compound	space group	method	average bond length from Ru to its 14 closest atoms [Å]	average bond length from Os to its 14 closest atoms [Å]
Ta4Os3Ru	C2	r²SCAN	2.939	2.940